Simulation summary

- amorphous La50Hf20Y16Ta14 oxide: r2SCAN with HSE06's shift (remark: a learned potential made the glass) calculated Tauc-plot optical bandgap 5.17 eV, n at 633 nm 2.056
- amorphous Ti75La19Ta6 oxide: r2SCAN with HSE06's shift (remark: a learned potential made the glass) calculated Tauc-plot optical bandgap 4.15 eV, n at 633 nm 2.303
- amorphous Y47Al31Hf22 oxide: r2SCAN with HSE06's shift (remark: a learned potential made the glass) calculated Tauc-plot optical bandgap 5.61 eV, n at 633 nm 1.916
- amorphous Si51Li34Ge15 oxide: r2SCAN with HSE06's shift (remark: a learned potential made the glass) calculated Tauc-plot optical bandgap 5.56 eV, n at 633 nm 1.568
- amorphous 47.9TiO2·19.8Al2O3·32.3HfO2: r2SCAN with HSE06's shift (remark: a learned potential made the glass) calculated Tauc-plot optical bandgap 4.32 eV, n at 633 nm 2.083
- amorphous 36.9Ta2O5·29.8TiO2·28.4GeO2·5Nb2O5: r2SCAN with HSE06's shift (remark: a learned potential made the glass) calculated Tauc-plot optical bandgap 4.53 eV, n at 633 nm 2.041
- amorphous Al0.43Hf0.29Zr0.28O1.579N0.137: r2SCAN with HSE06's shift (remark: a learned potential made the glass) calculated Tauc-plot optical bandgap 4.49 eV, n at 633 nm 2.035
- amorphous 58.8Y2O3·9.2Al2O3·16.8ZrO2·15.1HfO2: r2SCAN with HSE06's shift (remark: a learned potential made the glass) calculated Tauc-plot optical bandgap 5.46 eV, n at 633 nm 1.993
- amorphous 64.3SiO2·17P2O5·18.7TiO2: r2SCAN with HSE06's shift (remark: a learned potential made the glass) calculated Tauc-plot optical bandgap 4.54 eV, n at 633 nm 1.613
- amorphous 39.8Al2O3·42.1GeO2·10.5Na2O·7.5TiO2: r2SCAN with HSE06's shift (remark: a learned potential made the glass) calculated Tauc-plot optical bandgap 4.72 eV, n at 633 nm 1.708
- amorphous Ta60La27Ti13 oxide: r2SCAN with HSE06's shift (remark: a learned potential made the glass) calculated Tauc-plot optical bandgap 4.64 eV, n at 633 nm 2.107
- amorphous 56.4HfO2·33.1TiO2·10.5Y2O3: r2SCAN with HSE06's shift (remark: a learned potential made the glass) calculated Tauc-plot optical bandgap 4.53 eV, n at 633 nm 2.145
- amorphous 25La2O3·46.2ZrO2·28.7HfO2: r2SCAN with HSE06's shift (remark: a learned potential made the glass) calculated Tauc-plot optical bandgap 5.27 eV, n at 633 nm 2.095
- amorphous Si0.58Al0.15B0.14Sr0.13O0.562N0.776: r2SCAN with HSE06's shift (remark: a learned potential made the glass) calculated Tauc-plot optical bandgap 4.85 eV, n at 633 nm 1.822
- amorphous Ge18Se24S58: r2SCAN with HSE06's shift (remark: a learned potential made the glass; this method failed a lab check: Tauc gap, between like materials) calculated Tauc-plot optical bandgap 2.01 eV
- amorphous Al0.51Ba0.39Hf0.1O0.856N0.333: r2SCAN with HSE06's shift (remark: a learned potential made the glass) calculated Tauc-plot optical bandgap 3.73 eV, n at 633 nm 1.899